Within r2SCAN+U, Ba4MnRuO8 (space group Cmmm) is found to have a mean Bader charge (Ba) of 1.55 e, a mean Bader charge (Mn) of 1.81 e, a mean Bader charge (Ru) of 2.04 e and a mean Bader charge (O) of -1.26 e.